Task: estimate the LAK result for MgSc4Co5 in P4/mmm (remark: doubtful: it includes the strain energy of another functional's geometry).
Answer: enthalpy of formation -0.01 eV atom⁻¹

Task: estimate the PET-OMat-S (machine-learned potential) result for monoclinic Al3Ga2AsSb4 in Cm.
Answer: lowest zone-centre optic mode frequency (negative when imaginary) 48.61 cm^-1

Q: What does rev-vdW-DF2 give for orthorhombic VOBr2 in Immm (ferromagnetic)?
A: The density of states N(E) averaged over approximately EF ± 0.4 eV is 0.357 states/eV per atom, the spin polarisation near the Fermi level is 97.31 % and the maximum site-projected spin moment is 1.070 Bohr magnetons.

Q: What does OFR2 give for Ti3NO2 in P-3m1?
A: The enthalpy of formation is -2.33 eV atom⁻¹.

Q: What does vdW-DF2 give for Co3N in P6322 (-1% biaxial strain in the (11-20) plane)?
A: The magnetic moment is 0.50 μB/atom.

Task: estimate the r²SCAN result for trigonal MoLiRbO4 in P31c (biaxially strained by +0.5% in the (0001) plane).
Answer: cell volume per atom 18.1 A^3/atom

Q: What does r²SCAN give for tetragonal RuSrBa2O6 in I4/m?
A: The density of states N(E) averaged over approximately EF ± 0.2 eV is 0.473 states/eV per atom, the spin polarisation near the Fermi level is 100 % and the maximum site-projected spin moment is 1.405 Bohr magnetons.

Task: estimate the RPA@PBEsol result for VMo2 in I4/mmm (remark: doubtful: it includes the strain energy of another functional's geometry).
Answer: enthalpy of formation -0.11 eV atom⁻¹